Simulation summary

MoWRh6Al4 (space group I4/mmm, tetragonal)
functional: DFT-HSE06
theoretical E_gap: 0.00 eV

CoAs2O6 (space group P-31m, trigonal), (11-20) slab, film 7.2 angstroms in thickness
functional: DFT-HSE06
remark: not the ground state
theoretical E_gap: 3.44 eV

Sc4SbP2S (space group Cmmm, orthorhombic)
functional: DFT-r2SCAN
theoretical E_gap: 0.00 eV

Cs2RbGaF6 (space group Fm-3m), (110) surface, 6.5 Å film
functional: DFT-HSE06
theoretical E_gap: 6.77 eV